Computed values

We ran LAK on r2SCAN geometries on an In atom (neighbours O at 2.05, 2.09, 2.16 and 2.21 Å; nearest metal Ga at 3.13 Å; 2.09 Å from the defect) at an O vacancy (charge +1; the missing O was bonded to 1 In, 1 Ga and 1 Zn; nearest metals Ga at 1.9 Å, In at 2.1 Å, Zn at 2.7 Å, Zn at 2.8 Å and Zn at 3.4 Å) in amorphous InGaZnO4 of low density (5.53 g/cm³) (remark: a learned potential made the glass; it may ionize in a larger cell; this form is never the stable one in HSE06) and found that its integrated s spin density within the atom's PAW sphere is 0.029 electrons, its atomic p spin population (PAW sphere) is 0.021 electrons and its d-orbital spin population in the atom's PAW sphere is 0.008 electrons.